According to DFT-r2SCAN, an H atom (neighbours Ga at 1.64 Å (which has 3 O), Zn at 1.77 Å (3 O); nearest O at 2.69 and 2.74 Å) at an O vacancy holding two H (charge +2; as one H on metal and a hydroxyl; the missing O was bonded to 2 Ga and 1 Zn; nearest metals Ga at 1.8 Å, Zn at 1.9 Å, Ga at 2.4 Å, In at 2.8 Å and Zn at 3.6 Å) in a-InGaZnO₄ model prepared by cooling at 270 K/ps (remark: such values missed their lab check, which had only other elements; a learned potential made the glass; includes a lasting rearrangement of the glass) has a quadrupole coupling C_Q of ²H of 0.072 MHz and a field-gradient asymmetry η of 0.32.